vdW-DF-cx run on Li1 S2 Sm1 (P63mc) finished: dominant Raman peak position (shifts > 50 cm⁻¹) = 271 cm⁻¹, frequency of the highest optical mode at q = 0 neglecting LO–TO splitting = 380 cm⁻¹